Relaxed structures from a DFT study of these cases:
- MoO2Cl2 adsorbed on a full inhibitor layer of aniline (bound by aniline → C6H6N* + ½ H2; 3.4 per nm²) on bare WC(0001), ending in W
- the reaction MoO2Cl2 → MoOCl2* + O* at a full inhibitor layer of aniline (bound by aniline → C6H6N* + ½ H2; 3.4 per nm²) on bare WC(0001), ending in W
- the reaction [C6H5N]H* + MoO2Cl2 → [C6H5N]MoO2Cl* + HCl at a full inhibitor layer of aniline (bound by aniline → C6H6N* + ½ H2; 3.4 per nm²) on bare WC(0001), ending in W
- the reaction MoO2Cl2 → MoO2Cl* + Cl* at a full inhibitor layer of aniline (bound by aniline → C6H6N* + ½ H2; 3.4 per nm²) on bare WC(0001), ending in W
- MoO2Cl2 adsorbed on a full inhibitor layer of aniline (bound by aniline → C6H6N* + ½ H2; 3.4 per nm²), less one molecule per cell, on bare WC(0001), ending in W
- the reaction MoO2Cl2 → MoO2Cl* + Cl* at a full inhibitor layer of aniline (bound by aniline → C6H6N* + ½ H2; 3.4 per nm²), less one molecule per cell, on bare WC(0001), ending in W

They can include metastable forms and reference structures, such as a clean host or a free molecule. Learned potentials proposed many of the starting structures, and made any amorphous part.

A slab (C54ClH17MoN3O2W48), relaxed in r2SCAN+rVV10 with the first 36 atoms held:
126
Lattice="10.0706 0 0 -5.0353 8.7213 0 0 0 30" pbc="T T F"
W 0 0 6
W 5.035 0 6
W 2.518 1.454 6
W 7.553 1.454 6
W 0 2.907 6
W 5.035 2.907 6
W -2.518 4.361 6
W 2.518 4.361 6
W 0 5.814 6
W 5.035 5.814 6
W -2.518 7.268 6
W 2.518 7.268 6
C 1.679 0 7.416
C 6.714 0 7.416
C -0.839 1.454 7.416
C 4.196 1.454 7.416
C 1.679 2.907 7.416
C 6.714 2.907 7.416
C -0.839 4.361 7.416
C 4.196 4.361 7.416
C -3.357 5.814 7.416
C 1.679 5.814 7.416
C -0.839 7.268 7.416
C 4.196 7.268 7.416
W 0 0 8.833
W 5.035 0 8.833
W 2.518 1.454 8.833
W 7.553 1.454 8.833
W 0 2.907 8.833
W 5.035 2.907 8.833
W -2.518 4.361 8.833
W 2.518 4.361 8.833
W 0 5.814 8.833
W 5.035 5.814 8.833
W -2.518 7.268 8.833
W 2.518 7.268 8.833
C 9.226 1.449 10.249
C 1.681 2.909 10.248
C 1.678 0 10.251
C 6.716 0 10.263
C 4.199 1.455 10.253
C 6.714 2.907 10.258
C -0.843 4.365 10.252
C 4.2 4.36 10.254
C 1.681 5.82 10.254
C 6.714 5.81 10.263
C -0.838 7.271 10.251
C 4.193 7.265 10.258
W -0.003 2.904 11.643
W 5.039 0.001 11.668
W 2.522 1.455 11.658
W 7.551 1.451 11.679
W 5.038 2.905 11.671
W 2.523 4.366 11.654
W 7.547 4.359 11.684
W 0.005 5.822 11.662
W 5.035 5.81 11.675
W -2.511 7.269 11.671
W 2.519 7.272 11.681
W 5.028 8.719 11.664
C 1.663 0.011 13.079
C 9.225 1.427 13.09
C 4.2 1.472 13.112
C 1.679 2.909 13.063
C 6.706 2.898 13.134
C 4.183 4.344 13.099
C -0.846 4.363 13.074
C -3.339 5.821 13.148
C 1.692 5.831 13.115
C -0.822 7.265 13.084
C 4.18 7.265 13.12
C 1.681 8.713 13.145
W 2.511 1.456 14.44
W 0.009 2.887 14.441
W 5.017 8.692 14.442
W 4.972 0.022 14.481
W 7.574 1.459 14.491
W 5.024 2.956 14.508
W 2.492 4.339 14.484
W 7.585 4.301 14.541
W 0.014 5.771 14.479
W 5.038 5.758 14.452
W -2.506 7.412 14.468
W 2.525 7.254 14.575
C 6.545 0.321 16.146
C -0.695 4.27 16.051
C 6.355 5.387 16.207
C -3.632 6.846 16.193
C 1.436 2.964 16.295
H -0.504 8.07 16.288
H -2.66 4.854 16.35
C -0.044 2.981 16.507
C 1.462 5.399 16.504
H 8.522 1.083 16.645
C 2.215 4.176 16.606
C 0.002 5.515 16.562
H 1.929 2.029 16.654
N 2.267 6.573 16.748
C 5.294 0.051 16.757
N 5.227 3.332 16.833
C 7.497 0.952 16.991
H 6.084 2.825 17.069
C 5.426 4.733 17.096
H 3.163 6.32 17.166
H -0.456 2.406 17.326
H -0.451 6.133 17.335
C -4.274 7.526 17.286
H 4.499 2.958 17.44
H 2.972 4.138 17.375
H 1.798 7.229 17.366
H -4.185 8.608 17.373
H -1.917 8.307 17.913
C 4.975 0.382 18.076
C 4.901 5.428 18.161
C 7.209 1.239 18.336
C 5.131 6.83 18.272
N 3.685 0.164 18.537
C 5.976 0.942 18.896
H 4.312 4.911 18.91
H 7.999 1.641 18.961
H 4.721 7.364 19.122
O 1.06 1.179 19.454
O 3.331 2.889 19.47
Mo 2.72 1.326 19.781
H 5.792 1.096 19.953
Cl 3.24 0.653 21.895

A slab (C48Cl2H12MoN2O2W48), relaxed in r2SCAN+rVV10 with the first 36 atoms held:
115
Lattice="10.0706 0 0 -5.0353 8.7213 0 0 0 25" pbc="T T F"
W 0 0 6
W 5.035 0 6
W 2.518 1.454 6
W 7.553 1.454 6
W 0 2.907 6
W 5.035 2.907 6
W -2.518 4.361 6
W 2.518 4.361 6
W 0 5.814 6
W 5.035 5.814 6
W -2.518 7.268 6
W 2.518 7.268 6
C 1.679 0 7.416
C 6.714 0 7.416
C -0.839 1.454 7.416
C 4.196 1.454 7.416
C 1.679 2.907 7.416
C 6.714 2.907 7.416
C -0.839 4.361 7.416
C 4.196 4.361 7.416
C -3.357 5.814 7.416
C 1.679 5.814 7.416
C -0.839 7.268 7.416
C 4.196 7.268 7.416
W 0 0 8.833
W 5.035 0 8.833
W 2.518 1.454 8.833
W 7.553 1.454 8.833
W 0 2.907 8.833
W 5.035 2.907 8.833
W -2.518 4.361 8.833
W 2.518 4.361 8.833
W 0 5.814 8.833
W 5.035 5.814 8.833
W -2.518 7.268 8.833
W 2.518 7.268 8.833
C 4.195 1.458 10.247
C 1.681 2.907 10.248
C -0.842 4.361 10.248
C -0.842 7.269 10.247
C 9.234 1.444 10.253
C 6.713 2.911 10.252
C 4.2 4.366 10.257
C 1.685 5.82 10.252
C 6.709 5.815 10.258
C 4.197 7.269 10.266
C -3.362 8.72 10.258
C 1.683 8.716 10.253
W -0.003 8.72 11.65
W 2.519 1.446 11.659
W 7.558 1.451 11.664
W -0.006 2.895 11.65
W 5.035 2.916 11.662
W 2.525 4.368 11.656
W 7.544 4.37 11.672
W 0 5.818 11.65
W 5.032 5.816 11.686
W -2.518 7.266 11.67
W 2.525 7.266 11.693
W 5.031 8.718 11.699
C 9.22 1.448 13.128
C 4.198 1.457 13.088
C 1.688 2.894 13.061
C 6.721 2.92 13.084
C -0.861 4.358 13.065
C 4.19 4.352 13.114
C -3.352 5.815 13.13
C 1.68 5.83 13.113
C -0.835 7.263 13.08
C -3.362 8.704 13.124
C 1.681 8.702 13.086
C 4.186 7.264 13.178
W 4.994 0.022 14.448
W 2.526 1.466 14.42
W 0.027 2.94 14.432
W 0.011 5.802 14.449
W 7.471 1.466 14.452
W 5.028 2.909 14.5
W 2.505 4.331 14.467
W -2.469 4.357 14.514
W 5.057 5.791 14.54
W -2.502 7.259 14.512
W 2.477 7.281 14.606
W -4.985 8.668 14.565
C 6.579 0.21 15.941
C -0.706 4.379 16.001
C 6.58 2.667 16.286
C 1.417 3.015 16.296
C 7.36 1.414 16.475
C -0.075 3.091 16.472
C 0.06 5.563 16.548
C 5.26 0.112 16.629
C 2.22 4.204 16.621
C 1.502 5.428 16.598
O 5.059 5.545 16.65
O -2.233 7.177 16.583
H 1.856 2.073 16.67
C 5.144 2.611 16.716
H 7.091 3.557 16.698
Mo -4.026 7.066 16.735
N 2.347 6.567 16.813
Cl -0.099 0.294 17.074
C 4.678 1.318 17.135
H -0.076 7.926 17.137
H 3.126 4.144 17.209
H -0.463 6.253 17.198
H 3.258 6.266 17.167
H -0.545 2.59 17.304
H 4.833 3.464 17.311
H 7.884 1.283 17.41
H 1.937 7.272 17.413
N 3.666 1.213 18.01
H 3.278 0.31 18.249
H 3.253 2.033 18.419
Cl -3.796 6.922 19.153

A slab (C48Cl2H12MoN2O2W48), relaxed in r2SCAN+rVV10 with the first 36 atoms held:
115
Lattice="10.0706 0 0 -5.0353 8.7213 0 0 0 25" pbc="T T F"
W 0 0 6
W 5.035 0 6
W 2.518 1.454 6
W 7.553 1.454 6
W 0 2.907 6
W 5.035 2.907 6
W -2.518 4.361 6
W 2.518 4.361 6
W 0 5.814 6
W 5.035 5.814 6
W -2.518 7.268 6
W 2.518 7.268 6
C 1.679 0 7.416
C 6.714 0 7.416
C -0.839 1.454 7.416
C 4.196 1.454 7.416
C 1.679 2.907 7.416
C 6.714 2.907 7.416
C -0.839 4.361 7.416
C 4.196 4.361 7.416
C -3.357 5.814 7.416
C 1.679 5.814 7.416
C -0.839 7.268 7.416
C 4.196 7.268 7.416
W 0 0 8.833
W 5.035 0 8.833
W 2.518 1.454 8.833
W 7.553 1.454 8.833
W 0 2.907 8.833
W 5.035 2.907 8.833
W -2.518 4.361 8.833
W 2.518 4.361 8.833
W 0 5.814 8.833
W 5.035 5.814 8.833
W -2.518 7.268 8.833
W 2.518 7.268 8.833
C 9.231 1.446 10.248
C 4.195 1.458 10.245
C 1.681 2.909 10.246
C -0.842 4.363 10.245
C -0.842 7.27 10.244
C 6.712 2.911 10.251
C 4.199 4.365 10.255
C 1.686 5.819 10.253
C 6.708 5.816 10.258
C 4.194 7.265 10.261
C -3.36 8.72 10.251
C 1.684 8.718 10.252
W -0.005 2.9 11.645
W -0.002 8.719 11.649
W 2.516 1.448 11.656
W 7.556 1.454 11.661
W 5.032 2.913 11.67
W 2.527 4.365 11.664
W 7.547 4.367 11.672
W 0.005 5.822 11.653
W 5.033 5.815 11.692
W -2.521 7.268 11.673
W 2.527 7.267 11.693
W 5.028 8.717 11.685
C 9.226 1.435 13.118
C 4.186 1.461 13.084
C 1.685 2.9 13.063
C 6.701 2.914 13.088
C -0.827 4.372 13.052
C 4.201 4.352 13.125
C -3.353 5.823 13.141
C 1.685 5.824 13.125
C -0.847 7.265 13.085
C -3.373 8.712 13.097
C 1.685 8.714 13.091
C 4.195 7.261 13.159
W 5.013 0.038 14.436
W 2.513 1.451 14.415
W 0.007 2.937 14.427
W 7.5 1.46 14.461
W 5.047 2.885 14.528
W 2.505 4.311 14.482
W -2.465 4.356 14.498
W 0.015 5.804 14.451
W 5.037 5.781 14.547
W -2.516 7.306 14.524
W -5.01 8.717 14.539
W 2.504 7.256 14.604
C 6.571 0.14 15.937
C -0.723 4.387 16.127
C 1.358 2.992 16.349
C 7.383 1.234 16.542
C -0.117 3.081 16.511
C 5.223 0.031 16.597
C 6.661 2.465 16.624
C 2.21 4.153 16.649
C 1.551 5.403 16.617
Mo -3.118 5.642 16.638
C 0.107 5.576 16.557
O 5.135 5.681 16.631
O -2.411 7.313 16.558
H 1.759 2.027 16.685
C 5.203 2.508 16.799
N 2.41 6.534 16.811
Cl -4.914 8.681 16.938
C 4.629 1.225 17.102
H 7.217 3.257 17.119
H 3.353 6.261 17.11
H -0.095 7.853 17.122
H 8.218 1.002 17.19
H -0.608 2.403 17.192
H 3.123 4.066 17.224
H -0.345 6.281 17.243
H 4.845 3.353 17.382
H 2.028 7.237 17.432
H 3.03 0.237 17.895
N 3.546 1.11 17.883
H 3.116 1.926 18.282
Cl -2.655 5.042 18.907

A slab (C48Cl2H12MoN2O2W48), relaxed in r2SCAN+rVV10 with the first 36 atoms held:
115
Lattice="10.0706 0 0 -5.0353 8.7213 0 0 0 25" pbc="T T F"
W 0 0 6
W 5.035 0 6
W 2.518 1.454 6
W 7.553 1.454 6
W 0 2.907 6
W 5.035 2.907 6
W -2.518 4.361 6
W 2.518 4.361 6
W 0 5.814 6
W 5.035 5.814 6
W -2.518 7.268 6
W 2.518 7.268 6
C 1.679 0 7.416
C 6.714 0 7.416
C -0.839 1.454 7.416
C 4.196 1.454 7.416
C 1.679 2.907 7.416
C 6.714 2.907 7.416
C -0.839 4.361 7.416
C 4.196 4.361 7.416
C -3.357 5.814 7.416
C 1.679 5.814 7.416
C -0.839 7.268 7.416
C 4.196 7.268 7.416
W 0 0 8.833
W 5.035 0 8.833
W 2.518 1.454 8.833
W 7.553 1.454 8.833
W 0 2.907 8.833
W 5.035 2.907 8.833
W -2.518 4.361 8.833
W 2.518 4.361 8.833
W 0 5.814 8.833
W 5.035 5.814 8.833
W -2.518 7.268 8.833
W 2.518 7.268 8.833
C 4.192 1.458 10.247
C 6.714 2.911 10.248
C -0.844 7.269 10.247
C 1.685 8.718 10.249
C 1.673 0 10.259
C -0.833 1.448 10.253
C 1.679 2.907 10.253
C -0.84 4.357 10.25
C 4.195 4.367 10.255
C 1.685 5.816 10.251
C 6.71 5.816 10.255
C 4.197 7.269 10.261
W -0.004 8.72 11.646
W 2.509 1.453 11.666
W 7.561 1.453 11.658
W 0 2.894 11.667
W 5.033 2.915 11.655
W -2.522 4.367 11.67
W 2.521 4.363 11.668
W 0.002 5.816 11.651
W 5.03 5.813 11.68
W -2.518 7.269 11.672
W 2.529 7.267 11.685
W 5.034 8.72 11.695
C 4.179 1.464 13.079
C 9.228 1.454 13.124
C 1.684 2.886 13.112
C 6.732 2.912 13.072
C -0.847 4.345 13.08
C 4.179 4.347 13.11
C -3.355 5.821 13.117
C 1.685 5.823 13.105
C -0.834 7.265 13.088
C -3.362 8.712 13.136
C 1.703 8.705 13.072
C 4.182 7.266 13.157
W 5.038 0.036 14.413
W 0.029 5.786 14.425
W 2.528 1.449 14.484
W 7.506 1.472 14.467
W 0.012 2.887 14.487
W 5.049 2.914 14.47
W 2.481 4.338 14.49
W -2.488 4.376 14.494
W 5.036 5.799 14.519
W -2.522 7.258 14.514
W 2.492 7.286 14.595
W 5.053 8.682 14.558
C 6.59 0.183 15.927
C -0.861 4.495 16.016
C 6.533 2.666 16.369
C 5.229 0.081 16.508
C 4.504 1.331 16.461
C 7.294 1.406 16.511
C 1.398 5.454 16.516
C -0.039 5.676 16.507
C 5.087 2.645 16.597
O 5.006 5.491 16.614
O -2.311 7.201 16.586
N 3.098 1.253 16.689
C -0.375 3.28 16.662
C 1.974 4.146 16.712
Mo 5.963 7.025 16.737
H 7.021 3.548 16.805
N 2.323 6.533 16.757
C 0.976 3.116 16.908
H 2.854 0.323 17.04
Cl 9.902 0.263 17.071
H -1.068 2.577 17.09
H 3.207 6.158 17.11
H 4.644 3.389 17.246
H -0.526 6.364 17.183
H -0.154 8.02 17.17
H 2.822 1.967 17.349
H 2.863 4.122 17.34
H 7.809 1.235 17.447
H 1.96 7.233 17.394
H 1.205 2.245 17.499
Cl 6.089 6.788 19.135

A slab (C48H12N2W48), relaxed in r2SCAN+rVV10 with the first 36 atoms held:
110
Lattice="10.0706 0 0 -5.0353 8.7213 0 0 0 25" pbc="T T F"
W 0 0 6
W 5.035 0 6
W 2.518 1.454 6
W 7.553 1.454 6
W 0 2.907 6
W 5.035 2.907 6
W -2.518 4.361 6
W 2.518 4.361 6
W 0 5.814 6
W 5.035 5.814 6
W -2.518 7.268 6
W 2.518 7.268 6
C 1.679 0 7.416
C 6.714 0 7.416
C -0.839 1.454 7.416
C 4.196 1.454 7.416
C 1.679 2.907 7.416
C 6.714 2.907 7.416
C -0.839 4.361 7.416
C 4.196 4.361 7.416
C -3.357 5.814 7.416
C 1.679 5.814 7.416
C -0.839 7.268 7.416
C 4.196 7.268 7.416
W 0 0 8.833
W 5.035 0 8.833
W 2.518 1.454 8.833
W 7.553 1.454 8.833
W 0 2.907 8.833
W 5.035 2.907 8.833
W -2.518 4.361 8.833
W 2.518 4.361 8.833
W 0 5.814 8.833
W 5.035 5.814 8.833
W -2.518 7.268 8.833
W 2.518 7.268 8.833
C -0.839 1.454 10.247
C -0.84 7.267 10.244
C 1.678 0.002 10.252
C 4.194 1.459 10.254
C 1.68 2.908 10.258
C 6.712 2.912 10.251
C -0.84 4.359 10.252
C 4.193 4.362 10.253
C 1.686 5.813 10.256
C 6.712 5.813 10.25
C 4.193 7.267 10.253
C 1.682 8.719 10.251
W 5.034 0 11.657
W 10.066 0.002 11.666
W 2.515 1.457 11.672
W 7.554 1.456 11.66
W -0.002 2.9 11.667
W 5.034 2.913 11.67
W 2.521 4.36 11.681
W 7.55 4.362 11.672
W 0.006 5.815 11.661
W 5.029 5.811 11.668
W -2.511 7.268 11.661
W 2.525 7.268 11.684
C 4.186 1.467 13.109
C 9.222 1.452 13.095
C 1.687 2.882 13.139
C 6.722 2.911 13.101
C 4.189 4.347 13.112
C -0.846 4.351 13.085
C -3.353 5.822 13.09
C 1.69 5.819 13.123
C -0.825 7.258 13.093
C 4.183 7.266 13.109
C -3.359 8.713 13.097
C 1.698 8.705 13.082
W 5.039 0.038 14.428
W 5.049 5.826 14.439
W -2.548 7.262 14.43
W 5.041 8.698 14.434
W 2.5 1.403 14.51
W 7.532 1.448 14.48
W -0.016 2.874 14.489
W 5.067 2.953 14.524
W 2.498 4.344 14.521
W -2.518 4.412 14.512
W 0.023 5.764 14.45
W 2.555 7.292 14.613
C 6.605 0.096 15.956
C -0.908 4.447 16.03
C 1.378 5.351 16.441
C 5.206 0.002 16.515
C 4.521 1.266 16.475
C -0.076 5.621 16.516
C 7.344 1.247 16.567
C 6.607 2.505 16.574
N 3.109 1.241 16.714
C 5.156 2.557 16.668
C -0.438 3.214 16.656
C 1.936 4.025 16.702
N 2.307 6.432 16.73
C 0.915 2.993 16.854
H 7.113 3.376 16.988
H 2.801 0.352 17.09
H -1.123 2.498 17.065
H 3.183 6.064 17.087
H -0.145 7.96 17.219
H 8.114 1.028 17.3
H 2.857 1.992 17.345
H -0.481 6.226 17.322
H 1.128 2.082 17.396
H 4.699 3.264 17.356
H 2.762 4.006 17.417
H 1.935 7.114 17.383

A slab (C48Cl2H12MoN2O2W48), relaxed in r2SCAN+rVV10 with the first 36 atoms held:
115
Lattice="10.0706 0 0 -5.0353 8.7213 0 0 0 25" pbc="T T F"
W 0 0 6
W 5.035 0 6
W 2.518 1.454 6
W 7.553 1.454 6
W 0 2.907 6
W 5.035 2.907 6
W -2.518 4.361 6
W 2.518 4.361 6
W 0 5.814 6
W 5.035 5.814 6
W -2.518 7.268 6
W 2.518 7.268 6
C 1.679 0 7.416
C 6.714 0 7.416
C -0.839 1.454 7.416
C 4.196 1.454 7.416
C 1.679 2.907 7.416
C 6.714 2.907 7.416
C -0.839 4.361 7.416
C 4.196 4.361 7.416
C -3.357 5.814 7.416
C 1.679 5.814 7.416
C -0.839 7.268 7.416
C 4.196 7.268 7.416
W 0 0 8.833
W 5.035 0 8.833
W 2.518 1.454 8.833
W 7.553 1.454 8.833
W 0 2.907 8.833
W 5.035 2.907 8.833
W -2.518 4.361 8.833
W 2.518 4.361 8.833
W 0 5.814 8.833
W 5.035 5.814 8.833
W -2.518 7.268 8.833
W 2.518 7.268 8.833
C 9.231 1.446 10.248
C 4.196 1.458 10.245
C 1.681 2.909 10.246
C -0.842 4.363 10.245
C -0.842 7.27 10.245
C 6.712 2.911 10.252
C 4.199 4.365 10.256
C 1.686 5.819 10.253
C 6.708 5.816 10.258
C 4.194 7.265 10.261
C -3.36 8.72 10.251
C 1.684 8.718 10.252
W -0.005 2.9 11.645
W -0.002 8.719 11.649
W 2.516 1.448 11.656
W 7.556 1.454 11.662
W 5.032 2.913 11.67
W 2.527 4.365 11.665
W 7.546 4.367 11.672
W 0.005 5.822 11.653
W 5.033 5.814 11.692
W -2.52 7.268 11.673
W 2.528 7.267 11.693
W 5.028 8.717 11.685
C 9.226 1.435 13.118
C 4.186 1.461 13.084
C 1.685 2.9 13.063
C 6.701 2.914 13.088
C -0.827 4.372 13.052
C 4.201 4.351 13.125
C -3.353 5.823 13.141
C 1.685 5.824 13.126
C -0.846 7.265 13.086
C -3.373 8.712 13.096
C 1.685 8.714 13.091
C 4.195 7.261 13.158
W 5.013 0.039 14.437
W 2.513 1.449 14.414
W 0.009 2.939 14.426
W 7.499 1.461 14.461
W 5.047 2.883 14.528
W 2.504 4.31 14.483
W -2.465 4.357 14.498
W 0.016 5.803 14.452
W 5.036 5.781 14.546
W -2.518 7.307 14.525
W -5.008 8.715 14.539
W 2.505 7.257 14.604
C 6.574 0.14 15.936
C -0.721 4.384 16.124
C 1.364 2.99 16.343
C 7.385 1.236 16.541
C -0.113 3.078 16.508
C 5.228 0.031 16.598
C 6.661 2.467 16.62
C 2.214 4.151 16.649
C 1.553 5.401 16.616
Mo -3.122 5.641 16.637
C 0.109 5.573 16.557
O 5.131 5.68 16.63
O -2.407 7.309 16.557
H 1.765 2.024 16.678
C 5.204 2.508 16.8
N 2.41 6.533 16.811
Cl -4.913 8.679 16.938
C 4.632 1.224 17.102
H 7.216 3.259 17.117
H 3.354 6.262 17.109
H -0.087 7.853 17.125
H 8.217 1.004 17.194
H -0.601 2.403 17.195
H 3.125 4.064 17.226
H -0.344 6.277 17.245
H 4.847 3.351 17.384
H 2.026 7.234 17.433
H 3.033 0.235 17.893
N 3.548 1.108 17.882
H 3.117 1.923 18.282
Cl -2.669 5.044 18.91
